calcium niobium bismuth oxide (Ca2NbBiO6) (R3, rhombohedral) by MACE-MPA-0 (machine-learned potential) -> VRH shear modulus G 39.52 GPa, Young's modulus E in the Hill approximation 103.6 GPa, second-order elastic constant C11 181.1 GPa, second-order elastic constant C12 85.03 GPa, second-order elastic constant C13 58.68 GPa, second-order elastic constant C33 101.4 GPa
Hf2Y4As5P (Cm, monoclinic) by DFT (PBEsol) -> density of states within about 0.4 eV of the Fermi energy 0.284 states/eV per atom
BaSr4Mg intermetallic (Amm2, orthorhombic) by DFT (PBEsol) -> formation enthalpy 0.04 eV/atom
pseudobrookite-type TiGa2O5 by DFT-LDA (remark: doubtful) -> direction-averaged hole mass mh (harmonic mean) 1.281 m₀